## tetragonal BaMoS4 in I41/a, tetragonal, uniaxially strained by -3% along [001]
r²SCAN results
directional harmonic mean hole mass ⟨1/m_h*⟩⁻¹: 1.328 m₀
E_strained − E_unstrained: 2.595 meV atom⁻¹
uniaxial tensile stress (negative in compression): -0.918 GPa

## orthorhombic Ca3SO6 in Cmcm, orthorhombic, at 2 GPa
rSCAN results
remark: doubtful
directional harmonic mean hole mass ⟨1/m_h*⟩⁻¹: 1.553 m₀

## monoclinic NaOH, +2.25% (010) biaxial strain, out-of-plane dimension fixed
PW91 results
remark: doubtful
directional harmonic mean hole mass ⟨1/m_h*⟩⁻¹: 1.393 m₀

## tetragonal ordered Hf0.5Zr0.5O2 in P-4m2, tetragonal, strained +2.25% in shear between [110] and [001]
PW91 results
remark: doubtful
directional harmonic mean hole mass ⟨1/m_h*⟩⁻¹: 1.608 m₀

## cubic ordered Cd0.5Zn0.5Al2O4 in F-43m, cubic
GGA-PBE results
remark: doubtful
directional harmonic mean hole mass ⟨1/m_h*⟩⁻¹: 0.892 m₀

## orthorhombic ordered Mg0.5Zn0.5S0.5Se0.5 in Pmm2, orthorhombic
GGA-PBE results
directional harmonic mean hole mass ⟨1/m_h*⟩⁻¹: 0.442 m₀

## KCaPbNbO6 in F-43m
GGA-PBEsol results
remark: doubtful
directional harmonic mean hole mass ⟨1/m_h*⟩⁻¹: 1.421 m₀

## monoclinic GaAl2B2N5 in Cm, monoclinic, uniaxially strained by -2% along [001]
GGA-PBEsol results
remark: doubtful
directional harmonic mean hole mass ⟨1/m_h*⟩⁻¹: 0.881 m₀